{"compound": "4H-SiC(0001), with one H on each top Si atom", "system": "etch step (*C)3SiH + HCl(g) → (*C)3SiCl + H2(g) (HCl replacing H), 0.98 nm² cell", "method": "transition-state theory on r2SCAN+rVV10", "remark": "this method missed its lab check on barriers; on the hexagonally stacked one of this polytype's two terraces", "log10(r/s⁻¹) for barrier crossing per vacant site from the gas at 1 Torr and 25 °C": -23.8, "log10(r/s⁻¹) for barrier crossing per vacant site from the gas at 1 Torr and 250 °C": -12.3, "log10(r/s⁻¹) for barrier crossing per vacant site from the gas at 1 Torr and 600 °C": -6.1, "log10 of the forward rate constant (s⁻¹) at 25 °C, starting from the adsorbed reactant": -16.9}